We ran DFT (PBE) on MoAu₂O₄ (No. 141) and found that its atomic volume is 92.1 Å^3/atom.